GeC2N2S2 (space group P-1) | optB88-vdW (remark: doubtful) | hole conductivity effective mass (directional harmonic mean) 1.138 mₑ
TiSi2-type Al2Ru | PET-MAD-S 1.6 (machine-learned potential) (remark: without LO-TO splitting) | ω_max(Γ) 465 1/cm
Pd2SrP4 (space group I4/mmm) | r²SCAN | near-Fermi-level density of states (DOS, window half-width ≈ 0.2 eV) 0.153 states/eV per atom
Ag2CoSnS4 (space group I-42m), -1.6% biaxial strain in the (100) plane | PBEsol+SOC | net spin moment 0.0 Bohr magnetons per atom
CuSi (space group Immm) | MACE-MPA-0 (machine-learned potential) | frequency of the lowest Γ-point optical mode (negative values denote imaginary frequencies) 78.97 1/cm
chalcopyrite InLiS2 | r²SCAN | frequency of the lowest Γ-point optical mode (negative values denote imaginary frequencies) 88.04 1/cm
InAgAuCu (space group P42/mmc) | r²SCAN | bulk resistivity at room temperature 8 μΩ-cm
KTlGe2Br6 (space group R3) | MACE-MPA-0 (machine-learned potential) | compression modulus 7 GPa